gaseous PH2(vinyl), name: vinylphosphine | ωB97M-V without VV10//ωB97X-D3(BJ) | dipole moment: 1.01 D
gaseous Co(C2H5)I(CO)2(NO) | ωB97X-D3(BJ) (remark: spin-contaminated) | dipole moment: 4.24 D
AlRu (Pm-3m, no. 221), [100] tensile test at a constant confining pressure of 8 GPa, other stresses relaxed, stress and strain measured from the hydrostatically compressed state | RPBE | σ_true (tension, ε = 15%): 24.0 GPa | σ_true (tension, ε = 16.2%): 23.9 GPa | σ_true (tension, ε = 17.5%): 22.8 GPa
Si-doped rutile TiO2 (1 Si replacing Ti in 8 formula units), (101) film coherently strained to IrO2, space group P-1, ideal rutile axes, single domain, T = 0 K, constant strain | LDA (remark: the same calculation in r2SCAN+rVV10 missed its lab check; undoped rutile TiO2 comes out much too soft) | ⟨ε_s⟩: 98.0 | static ε_r perpendicular to the film surface: 114 | zero-frequency relative permittivity along a: 90.0 | static dielectric constant along b: 75.6 | static relative permittivity along the c axis: 128
isolated neutral H–K diatomic system, b = 0 trajectory on the lowest electronic state found, as a function of relative translational energy | scalar-relativistic Hartree-Fock (remark: not checked against measurements) | r_min at 1000 eV: 0.1304 Å | r_min at 3000 eV: 0.0615 Å
added nitrogen atom in amorphous TaN, in one cell, at the most stable site, with nearby atoms Ta 2.14, Ta 2.18, Ta 2.18, Ta 2.21, Ta 2.22, Ta 2.39 Å away, without zero-point energy | RPBE on rescaled r2SCAN geometries (remark: not checked against measurements; a learned potential made the glass) | E_sol (most stable site, per atom, vs. N2 gas): -1.16 eV
Hf5Ge3 (P63/mcm, no. 193), cell and coordinates from the r²SCAN meta-GGA | LAK | G/A (ballistic) across (0001): 0.391 ×10¹⁵ S/m² | G/A (ballistic) across (10-10): 0.253 ×10¹⁵ S/m² | G/A (ballistic) across (11-20): 0.250 ×10¹⁵ S/m² | G/A (ballistic) across (10-11): 0.362 ×10¹⁵ S/m²
one Co atom on free-standing monolayer 1H-WS2 with one W vacancy, where it lands, in a periodic sheet of 80 atoms | r2SCAN+rVV10 | highest occupied level relative to vacuum on the atom side: -5.42 eV | lowest unoccupied level relative to vacuum on the atom side: -5.04 eV
gaseous MoMe3, name: trimethylmolybdenum | r2SCAN-D4//ωB97X-D3(BJ) (remark: not checked against measurements) | vertical ionization energy: 7.59 eV | adiabatic IP: 7.39 eV | vertical first electron affinity: 0.14 eV
alpha-SnO, Cl interstitial defect, each chemical potential set to the energy per atom of the pure element | HSE06 (remark: an unsure finite-size correction; a lower state may be missing; not checked against measurements) | defect formation energy at mid-gap: 0.64 eV | favoured charge state with the Fermi energy at the middle of the band gap: 1 e | ΔE_f(q = +1) with the Fermi energy at the VBM: 0.47 eV
m-ZrO2 (111) slab in vacuum (P21/c, 5 cation layers), 4 O replaced by 2 F apiece on each surface per 49 Å² cell | r2SCAN+rVV10 (remark: not checked against measurements) | average bond distance in metal layer 1 counting inward from the surface (mean of top and bottom): 2.099 Å | average bond distance in metal layer 2 counting inward from the surface (mean of top and bottom): 2.144 Å | average bond distance in metal layer 3 counting inward from the surface (mean of top and bottom): 2.142 Å
substitutional Si at the C site near the interface between SiO2 and the polar faces of 4H-SiC, in 4H-SiC, 3.0 Å from interface 2 on the C face (000-1) facing SiO2, bonded to 4 Si | r2SCAN (remark: one site in one model; one charge is only metastable; the same calculation in HSE06 missed its lab check) | E_t − E_v (0/-1), 4H-SiC: 2.89 eV | E_t − E_v (0/-2), 4H-SiC: 2.76 eV | E_t − E_v (-1/-2), 4H-SiC: 2.62 eV
Al3V (I4/mmm, no. 139), (103) surface plane, outer planes as cut: Al/V/Al/Al at depths of 0.0/0.6/1.1/1.7 Å, axes: 3.8 × 3.8 × 8.3 Å | rev-vdW-DF2 (remark: not checked against measurements) | surface energy (at mid-range chemical potentials): 2.47 J m-2 | surface energy (Al-poor limit): 2.41 J m-2 | surface energy (Al-rich limit): 2.52 J m-2
BFCl⁺ formation from gaseous BF2Cl⁺ by neutral loss of F | ωB97M-V//ωB97X-D3(BJ) (remark: not checked against measurements) | dissociation energy D_0: 2.55 eV
gas-phase ion-pair formation e⁻ + Ti(NHMe)(OMe)3 → Ti(NHMe)(OMe)2⁺ + OCH3⁻ + e⁻ | ωB97M-V//ωB97X-D3(BJ) (remark: not checked against measurements) | thermodynamic threshold (T = 0 K): 8.87 eV
I in place of one Ir atom 2.3 Å below the Al/Ir-terminated IrAl(110) surface | BEEF-vdW on rescaled rev-vdW-DF2 geometries (remark: the same calculation in rev-vdW-DF2 missed its lab check on pure metals) | E_sub (I from HI(g) − ½H2(g), Ir to Ir(s)): 5.68 eV | E_seg (vs. equivalent site 4.4 Å deep, negative when this site is preferred): -1.40 eV